{"formula": "Hf2CrIr", "sg": "P4/mmm", "xc": "DFT-LDA", "density of states within about 0.4 eV of the Fermi level [states/eV per atom]": 0.861, "spin polarisation near the Fermi level [%]": -29.31, "largest spin moment on one atom [μB]": 1.050}
{"formula": "Ta3Nb", "sg": "P4/mmm", "case": "neutral Ta vacancy (next to 4 Nb and 4 Ta), 32-atom cell", "xc": "DFT (PBEsol)", "remark": "doubtful", "density of states within about 0.4 eV of the Fermi level [states/eV per atom]": 1.206}
{"formula": "Y2BiTe", "sg": "R-3m", "xc": "OFR2", "density of states within about 0.4 eV of the Fermi level [states/eV per atom]": 0.447}
{"formula": "Pd8AuSn2", "sg": "P-1", "case": "Ga on the Sn site, 1 in 6", "xc": "HSE12", "density of states within about 0.4 eV of the Fermi level [states/eV per atom]": 0.271}
{"formula": "Hf3Nb3CoSb2", "sg": "P-62m", "xc": "OFR2", "density of states within about 0.4 eV of the Fermi level [states/eV per atom]": 0.567}
{"formula": "TiO", "sg": "Pm", "xc": "GFN1-xTB (tight binding)", "density of states within about 0.4 eV of the Fermi level [states/eV per atom]": 1.433}
{"formula": "Y2Rh5P2", "sg": "P4/mmm", "case": "neutral H interstitial defect, 36-atom cell", "xc": "r2SCAN+SOC", "density of states within about 0.4 eV of the Fermi level [states/eV per atom]": 0.414}
{"formula": "YMn6Sn6", "sg": "P6/mmm", "case": "Fe on the Mn site, 1 in 18", "xc": "v2-sregTM", "density of states within about 0.4 eV of the Fermi level [states/eV per atom]": 0.807, "spin polarisation near the Fermi level [%]": -30.42, "net spin moment of the cell [μB]": 52.18, "largest spin moment on one atom [μB]": 3.229}